Compound & System & Theory & Remark & Result \\
\hline
H/Ge(001)-(2×1), H-covered everywhere but the reaction site & reaction GeH2* → Ge* + H2(g) (elimination from an adsorbed fragment; the group's H leaves with one of its own H atoms) bridging the two atoms of one dimer (Ge and Ge), A = 2.56 nm² per surface cell & RPBE//r²SCAN+rVV10 & not checked against measurements; the surface rearranged as it relaxed & activation barrier 0.97 eV; energy barrier of the reverse surface reaction, from adsorbed products 0.67 eV \\
β2(2×4) reconstruction of otherwise bare InAs(001) & reaction PH3(g) + CH3* → PH2* + CH4(g) (exchange with a surface group; the molecule's H atom bonds to the surface group's C atom, and the rest of the molecule stays on the surface) at a surface In atom at the trench's edge, co-adsorbed H on an adjacent As, slab supercell with 2.96 nm² surface area per side & r²SCAN+rVV10 & not checked against measurements & energy barrier measured from the adsorbed state 1.16 eV; transition state energy with respect to the isolated reactants 0.44 eV; energy barrier of the reverse surface reaction, from adsorbed products 1.21 eV \\
surface-fluorinated bixbyite In$_{2}$O$_{3}$(111) (F coverage: 3.4 atoms/nm²) & ligand transfer F* + SiCl4 → Cl* + SiFCl3, which hands Cl to a top In atom (originally bonded to 3 O and 3 F), surface area of 1.78 nm² per cell & RPBE//r²SCAN+rVV10 & r2SCAN+rVV10 missed its lab check on barriers; the reagent may bind far more strongly at the surface's O & energy barrier from the adsorbed state 1.32 eV; highest overall barrier between any state and a later state, with the desorption step counted 1.68 eV \\
(101) surface of α-cristobalite SiO$_{2}$ with a single-silanol density of 4.9 nm⁻² & etch step (*O)3Si(NH2) + HF(g) + H2O(g) → (*O)2SiF(NH2) + *OH + H2O(g) (HF breaking the Si-O back bond, with H2O as the proton's relay), simulation cell of 1.63 nm² & HSE06-D3(BJ)//r²SCAN+rVV10 with a CCSD(T) cluster correction & r2SCAN+rVV10 missed its lab check on barriers; a proton is already shared or passed in the adsorbed state; other bonds change too & activation energy E$_{a}$ with respect to the adsorbed reactant state 1.40 eV \\
Si(100)-(2×1), with one H on each dimer atom & etch step (*Si)2(*SiH)SiI + I2(g) → (*Si)(*SiH)SiI2 + *SiI (I2 breaking the Si-Si back bond), 1.18 nm² cell & RPBE//r²SCAN+rVV10 & r2SCAN+rVV10 missed its lab check on barriers; a lower path may exist & activation energy E$_{a}$ with respect to the adsorbed reactant state 1.75 eV; barrier height relative to the separated reactants 1.92 eV; activation energy of the reverse reaction 0.28 eV; overall E$_{a}$ (max. rise from any state to a later state) 1.92 eV \\
clean (110)-oriented GaAs surface & reaction Bi(CH3)3(g) → Bi(CH3)2* + CH3* (dissociative adsorption; Bi(CH3)2 goes to the As atom and CH3 to the Ga atom) at two bonded surface atoms (bare Ga and bare As), A = 1.35 nm² per surface cell & HSE06-D3(BJ)//r²SCAN+rVV10 & r2SCAN+rVV10 missed its lab check on barriers & energy barrier measured from the adsorbed state 1.28 eV; transition state energy with respect to the isolated reactants 0.10 eV; reverse reaction barrier 2.06 eV; energetic span of the reaction path (largest rise from any state to a later one) 1.28 eV \\
GaN(0001) with NH$_{2}$ (θ = 0.75) and NH$_{3}$ (θ = 0.25) coadsorbed on separate surface Ga atoms & etch step *Ga + *NH2 + HBr(g) → *Ga-Br + NH3(g) (HBr turning NH2 into NH3), surface area of 1.05 nm² per cell & RPBE//r²SCAN+rVV10 & not checked against measurements; a higher saddle may lie on the way; the polar slab has an unscreened field; the saddle covers only a later part of the step; the saddle may be that of another motion & activation energy from the initial state 1.09 eV; TS energy relative to separated reactants 0.54 eV \\
uncovered Al(111) surface & reaction H2 → H* + H* (dissociative adsorption), A = 1.10 nm² per surface cell & RPBE//r²SCAN+rVV10 & r2SCAN+rVV10 missed its lab check on barriers & energy barrier measured from the adsorbed state 1.20 eV; transition state energy with respect to the isolated reactants 1.21 eV; reverse reaction barrier 0.54 eV \\
amorphous Al2O3 with 7.2 OH per nm² & reaction O-H* + Si2Cl6 → O-Si(SiCl3)Cl2* + HCl (first ligand exchange; SiCl3 = trichlorosilyl), 1.11 nm² cell & rev-vdW-DF2//r²SCAN+rVV10 & r2SCAN+rVV10 missed its lab check on barriers; a higher saddle may lie on the way; one patch of a glass that a learned potential made; other bonds change too & energy barrier measured from the adsorbed state 0.16 eV; transition state energy with respect to the isolated reactants -0.93 eV; energy barrier of the reverse surface reaction, from adsorbed products 0.56 eV; energetic span δE, max(E$_{j}$ − E$_{i}$) with state j after state i, desorption included 0.40 eV \\
glassy GeS$_{2}$ & reaction Ge-S + H2 → Ge-H + H-S of one molecule with one Ge-S bond, for one 2.25 Å Ge–S bond chosen for its low-energy transition state, attacked Ge coordinated by 4 S, leaving S by 2 Ge, Ge–S–Ge angle 104° & PBE0-D3(BJ) on r²SCAN+rVV10 geometries & barely checked against measurements; a learned potential made the glass; other bonds change too; probably about 0.2 eV too low, to judge by coupled cluster on molecules; the highest of 2 saddles; the molecule is no longer intact at the start; a higher saddle may lie on the way & transition-state energy above the molecule's lowest state beside the bond 0.75 eV \\
silicon (001)-2x1 passivated with hydrogen except at the sites involved & reaction F* + H* → HF(g) (recombinative desorption) at facing atoms of two dimer rows (Ge-F and Ge-H), in-plane supercell area of 2.36 nm² & RPBE//r²SCAN+rVV10 & r2SCAN+rVV10 missed its lab check on barriers; a state with two lone dangling bonds may have a lower, spin-polarized form & activation energy 1.90 eV; reverse energy barrier from the product state before desorption 0.29 eV; overall barrier height including desorption, max(E$_{j}$ − E$_{i}$) over all states i and later states j 1.90 eV \\
hydroxylated (010) surface of β-Ga$_{2}$O$_{3}$ with terminal and bridging OH densities of 5.8 and 5.8 nm⁻², respectively & reaction O-H* + Ga(acac)3 → O-Ga(acac)2* + Hacac (first ligand exchange), A = 1.37 nm² per surface cell & r²SCAN+rVV10 & this method missed its lab check on barriers & energy barrier measured from the adsorbed state 0.86 eV; transition state energy with respect to the isolated reactants -0.57 eV; reverse barrier (from the adsorbed state) 0.92 eV \\
amorphous Nb2O5 & reaction Nb-O + NH3 → Nb-NH2 + H-O of one molecule with one Nb-O bond, at one 3.39 Å bond picked for a low transition state, with the attacked Nb bonded to 5 O, and the leaving O to 2 Nb at angles of 113° and 134° to the bond & r²SCAN on r²SCAN+rVV10 geometries & barely checked against measurements; a learned potential made the glass; other bonds change too; probably about 0.2 eV too low, to judge by coupled cluster on molecules; the search is unsure in glasses with a metal; includes the molecule's move from another atom, where it may react more easily; the attacked bond doesn't fully break & transition-state energy above the molecule's lowest state beside the bond 0.99 eV \\
a-InGaZnO$_{4}$ surface, OH coverage 6.9 nm⁻² & reaction O-H* + O-GaMe2* → (O)2GaMe* + CH4 (later ligand exchange; following O-H* + GaMe3 → O-GaMe2* + CH4; the grafted Ga is bonded to two O of the surface), A = 1.16 nm² per surface cell & ωB97M-V//r²SCAN+rVV10 & r2SCAN+rVV10 missed its lab check on barriers; one patch of a glass that a learned potential made; other bonds change too; the ligand first passes to the surface, so it's no direct exchange & E$_{a}$, largest rise from a local minimum to a saddle point 1.61 eV; E$_{a}$,rev (largest minimum-to-saddle rise) 1.09 eV \\
hydroxylated bixbyite Y$_{2}$O$_{3}$(111) (3.1 bridging OH nm⁻²) & reaction O-H* + ZnEt2 → O-ZnEt* + C2H6 (first ligand exchange), A = 1.94 nm² per surface cell & HSE06-D3(BJ)//r²SCAN+rVV10 & r2SCAN+rVV10 missed its lab check on barriers & energy barrier measured from the adsorbed state 1.20 eV; transition state energy with respect to the isolated reactants -0.38 eV; energy barrier of the reverse surface reaction, from adsorbed products 1.11 eV; energetic span δE, max(E$_{j}$ − E$_{i}$) with state j after state i, desorption included 1.20 eV \\
uncovered Cu(111) surface & reaction Ni(CO)4 → Ni(CO)3* + CO* (dissociative adsorption), A = 0.88 nm² per surface cell & rev-vdW-DF2//r²SCAN+rVV10 & r2SCAN+rVV10 missed its lab check on barriers & energy barrier measured from the adsorbed state 0.09 eV; transition state energy with respect to the isolated reactants -0.55 eV; reverse reaction barrier 0.26 eV; energetic span of the reaction path (largest rise from any state to a later one) 0.09 eV \\